First-principles data

clean (110) surface of GaAs following HCl adsorption to a coverage of 0.7 molecules/nm², 1.35 nm² surface cell by r2SCAN+rVV10 (remark: from a provisional projection) -> H-As ICOHP (avg.), added H attached to 1 As -6.02 eV, avg. H-As bond order from ICOBI, added H on 1 As 0.95